DFT results

Q: What does RPBE//rev-vdW-DF2 give for the reaction cyclo[C(CH2CH3)(SiCl3)CHCHCHCH]* → (EtCp)* + SiCl3* on Ru/Si-terminated CsCl-type RuSi(110) (remark: a much lower path may exist; the reactant is unbound in this method, so this means little)?
A: The activation barrier from the adsorbed reactant is 1.54 eV.

Task: estimate the optB88-vdW//rev-vdW-DF2 result for the elementary step *EtCp → *cyclo[C(CHCH₃)CHCHCHCH] + *H over Rh(111) (remark: the same calculation in rev-vdW-DF2 missed its lab check).
Answer: activation barrier from the adsorbed reactant 0.43 eV

Task: estimate the r2SCAN+rVV10//rev-vdW-DF2 result for the H-transfer step from adsorbed CCHCHCHC(C)CHC to the Ru(101̄1) surface, CCHCHCHC(C)CHC* → CCHC(C)CHCCHC* + H* (remark: the same calculation in rev-vdW-DF2 missed its lab check).
Answer: activation barrier from the adsorbed reactant 0.88 eV

Task: estimate the optB88-vdW//rev-vdW-DF2 result for decomposition of adsorbed CCCCC to adsorbed CCCC and adsorbed atomic carbon on Al-terminated RuAl(100) (remark: the same calculation in rev-vdW-DF2 missed its lab check; a much lower path may exist).
Answer: activation barrier from the adsorbed reactant 2.04 eV

Task: estimate the optB88-vdW//rev-vdW-DF2 result for the reaction MoCp(CO)2(NO)* → Mo(CO)2(NO)* + (Cp)* on Mo(321) (remark: the same calculation in rev-vdW-DF2 missed its lab check; it probably has a faster way to split; only an estimate, as no saddle converged; further bonds break past the saddle).
Answer: activation barrier from the adsorbed reactant 1.35 eV and energy of the transition state relative to the gas-phase reactant -4.72 eV

Task: estimate the RPBE//rev-vdW-DF2 result for the Al(C₂H₅)₂* fragmentation step giving Al(C₂H₅)* + C₂H₅* on a θ-CuAl₂(001) slab terminated by Al.
Answer: activation barrier from the adsorbed reactant 0.04 eV

Q: What does r2SCAN+rVV10//rev-vdW-DF2 give for the reaction Al(CH3)3* → Al(CH3)2* + CH3* on Al/Ni-terminated NiAl(110) precovered with 3.7 (Cp) per nm² (1.64 nm² cell) (remark: the same calculation in rev-vdW-DF2 missed its lab check on clean surfaces' barriers; it may split as it lands; the barrier may be too high, as the path starts above the reactants' lowest state; the saddle has no imaginary mode on a rigid slab; the saddle is mainly another motion than the bond's breaking)?
A: The activation barrier from the adsorbed reactant is 1.33 eV.

Task: estimate the rev-vdW-DF2 result for dissociation of adsorbed cyclo[C(CH₃)CH₂CH₂CH₂CH₂] into cyclo[C(CH₃)CH₂CH₂CH₂CH]* and H* on Ir(111) (remark: this method missed its lab check).
Answer: activation barrier from the adsorbed reactant 0.36 eV

Q: What does rev-vdW-DF2 give for the loss of SiCl₂ from cyclo[C(CH₂CH₃)(SiCl₂)CHCHCHCH](a) to give EtCp(a) + SiCl₂(a) on CoSi₂ (Si-terminated (111) surface) (remark: this method missed its lab check)?
A: The activation barrier from the adsorbed reactant is 0.76 eV.

Q: What does RPBE//rev-vdW-DF2 give for H atom transfer from adsorbed SiHCl₂ to the Si-terminated (112) surface of tetragonal WSi₂, leaving SiCl₂*?
A: The activation barrier from the adsorbed reactant is 0.63 eV.

Q: What does rev-vdW-DF2 give for the surface reaction SiH₃OCH(CH₂N(CH₃)₂)(CH₃)(ads) → dmap(ads) + SiH₃(ads) on Ni/Si-terminated NiSi(111) (dmap: 1-dimethylamino-2-propoxide) (remark: this method missed its lab check; the path may rise further; it probably has a faster way to split; only an estimate, as no saddle converged)?
A: The activation barrier from the adsorbed reactant is 0.49 eV and the energy of the transition state relative to the gas-phase reactant is -0.65 eV.

Q: What does rev-vdW-DF2 give for the reaction cyclo[CH2CH2CH2CHCHCH]* → chd* + H* on Cu(111) (chd: 1,3-cyclohexadiene) (remark: this method missed its lab check)?
A: The activation barrier from the adsorbed reactant is 0.87 eV.

Task: estimate the RPBE//rev-vdW-DF2 result for the reaction TiCl4* → TiCl3* + Cl* on Si-terminated C54-TiSi2(111) precovered with 17.6 Ti per nm² (1.36 nm² cell) (remark: it may split as it lands; the program warned about an electronic state).
Answer: activation barrier from the adsorbed reactant 0.05 eV

Task: estimate the optB88-vdW//rev-vdW-DF2 result for SiI₄_ad → SiI₃_ad + I_ad on δ-Ni₂Si (100) (Ni-terminated, axes b < a < c) (remark: the same calculation in rev-vdW-DF2 missed its lab check; the saddle has no imaginary mode on a rigid slab; the barrier may be too low, as DFT didn't follow the whole path; it probably has a faster way to split; the saddle is mainly another motion than the bond's breaking).
Answer: activation barrier from the adsorbed reactant 0.01 eV and energy of the transition state relative to the gas-phase reactant -2.04 eV

Q: What does r2SCAN+rVV10//rev-vdW-DF2 give for the dissociation of MoOI₄* into MoI₄* and O* on Si-terminated hexagonal MoSi₂(101̄1) (remark: the same calculation in rev-vdW-DF2 missed its lab check; the saddle has no imaginary mode on a rigid slab; further bonds break past the saddle)?
A: The activation barrier from the adsorbed reactant is 0.28 eV and the energy of the transition state relative to the gas-phase reactant is -4.11 eV.

Task: estimate the r2SCAN+rVV10//rev-vdW-DF2 result for the reaction Al(Me-amd)(CH3)* → Al(Me-amd)* + CH3* on Al/Rh-terminated RhAl(110) (Me-amd: N,N'-dimethylacetamidinate) (remark: the same calculation in rev-vdW-DF2 missed its lab check).
Answer: activation barrier from the adsorbed reactant 0.66 eV

Task: estimate the rev-vdW-DF2 result for CH₂C* → CHC* + H* on Al/Sc-terminated Al₃Sc(111) (remark: this method missed its lab check).
Answer: activation barrier from the adsorbed reactant 1.01 eV

Q: What does optB88-vdW//rev-vdW-DF2 give for the reaction AlH(CH2CHCH2)* → AlH* + CH2CHCH2* on Al/Ir-terminated IrAl(110) (remark: the same calculation in rev-vdW-DF2 missed its lab check)?
A: The activation barrier from the adsorbed reactant is 0.49 eV.

Task: estimate the optB88-vdW//rev-vdW-DF2 result for SiH₃SiHSiH₃(a) → SiH₃SiH(a) + SiH₃(a) at the Si-terminated NiSi₂(111) surface (remark: the same calculation in rev-vdW-DF2 missed its lab check).
Answer: activation barrier from the adsorbed reactant 0.62 eV

Q: What does RPBE//rev-vdW-DF2 give for C₂H₂(ads) → 2 CH(ads) on PtSi(011) (Si termination, cell axes b < a < c) (remark: the surface itself rearranges)?
A: The activation barrier from the adsorbed reactant is 2.98 eV and the energy of the transition state relative to the gas-phase reactant is 1.11 eV.

Q: What does optB88-vdW//rev-vdW-DF2 give for the reaction MoHCp2* → MoH(Cp)* + (Cp)* on Si-terminated Mo3Si(110) (remark: the same calculation in rev-vdW-DF2 missed its lab check)?
A: The activation barrier from the adsorbed reactant is 0.23 eV.

Q: What does RPBE//rev-vdW-DF2 give for hydrogen transfer from adsorbed SiHBr₃ to the Si-terminated TiSi(210) surface (b < c < a setting) to form adsorbed SiBr₃ (remark: it probably has a faster way to split)?
A: The activation barrier from the adsorbed reactant is 0.02 eV and the energy of the transition state relative to the gas-phase reactant is -0.44 eV.

Q: What does RPBE//rev-vdW-DF2 give for Ta(HI)(NH)* decomposition to Ta(NH)* and HI* over the N-terminated (101̄1) facet of epsilon-TaN?
A: The activation barrier from the adsorbed reactant is 0.91 eV.

Task: estimate the r2SCAN+rVV10//rev-vdW-DF2 result for bond cleavage in Mo(NH)F₆* yielding Mo(NH)F₅* and F* on the Mo/N-terminated (001) facet of β-phase Mo₂N (remark: the same calculation in rev-vdW-DF2 missed its lab check; may include the slab's own magnetism).
Answer: activation barrier from the adsorbed reactant 0.17 eV